Computed values

DD-r2SCAN + one-dimensional multiphonon theory with HSE06 coupling gives a defect pair of C at a substitutional site and P at a substitutional site in diamond-cubic Ge (net spin 0 μB at charge +1 and 1 μB at charge 0) (remark: a lower electronic state was found; the pair isn't bound at some charges; one vibration describes it poorly; other routes probably dominate; such values missed their lab check badly, and real capture can be far faster) a direct multiphonon capture cross-section at 300 K (hole capture at charge 0) of 1.1e-19 cm².
DD-r2SCAN + one-dimensional multiphonon theory with HSE06 coupling gives a Co-on-Ti substitution in antiferrodistortive SrTiO$_{3}$ (net spin 3 μB at charge 0 and 4 μB at charge -1, in a metastable form at charge 0) (remark: depends on the cell's size; may include a distortion of the host itself; from an extrapolated curve; other routes probably dominate; such values missed their lab check badly, and real capture can be far faster) a direct multiphonon capture cross-section at 300 K (hole capture at charge -1) of 5.5e-16 cm².
r2SCAN + one-dimensional multiphonon theory with HSE06 coupling gives a defect pair of a Li-on-Ga substitution and an O vacancy in monoclinic Ga$_{2}$O$_{3}$ (on the O site with 3 Ga neighbours at a mean 1.91 Å and the Ga site with 6 O neighbours at a mean 2.00 Å, net spin 1 μB at charge -1 and 0 μB at charge -2, in a metastable form at charge -2) (remark: one charge is never the lowest (negative U); the host also self-traps holes; from an extrapolated curve; other routes probably dominate; such values missed their lab check badly, and real capture can be far faster) a direct multiphonon capture cross-section at 300 K (hole capture at charge -2) of 1e-15 cm².
HSE06 + one-dimensional multiphonon theory gives Sc on Mg's site in MgO [Fm-3m] (net spin 0 μB at charge +1 and 1 μB at charge 0) (remark: from an extrapolated curve; other routes probably dominate; such values missed their lab check badly, and real capture can be far faster) a direct multiphonon capture cross-section at 300 K (electron capture at charge +1) of 4.4e-19 cm², a direct multiphonon capture cross-section at 150 K (electron capture at charge +1) of 3.5e-19 cm², a direct multiphonon capture cross-section at 450 K (electron capture at charge +1) of 8.9e-19 cm², a direct multiphonon capture coefficient at 300 K (electron capture at charge +1) of 8.7e-12 cm³/s and an activation energy of the capture cross-section near 300 K (electron capture at charge +1) of 0.04 eV.